crystal & case & functional & mean length of its W-W bonds to the surface (before the kick) [Å] & mean length of its W-Cl bonds to the surface (before the kick) [Å] & Bader charge of the kicked W (before the kick) [e] & mean Bader charge of the Cl bonded to it (before the kick) [e] & mean Bader charge of the W bonded to it (before the kick) [e] \\
\hline
pristine W(110) after an uptake of 7.1 Cl atoms nm⁻² & recoil ejection of W from the surface, kick along the outward normal to W, 10 W-W and 2 W-Cl bonds to the surface, 1.93 Å below the highest atom, 0.85 nm² cell at 0 K & r2SCAN & 2.91 & 2.67 & 0.23 & -0.58 & 0.16 \\